Calculated properties

According to r2SCAN, a Hf vacancy in m-HfO₂ (net spin 1 μB at charge -1 and 0 μB at charge -2, in a metastable form at charge -2) (remark: one charge is never the lowest (negative U); one vibration describes it poorly; such values missed their lab check) has an effective phonon energy (charge -1, along the -1/-2 configuration coordinate) of 19 meV, a Huang Rhys factor (charge -2, from the geometry of charge -1) of 56, an effective phonon energy (charge -2, along the -1/-2 configuration coordinate) of 28 meV and an emission width at 0 K (electron capture at charge -1) of 0.49 eV.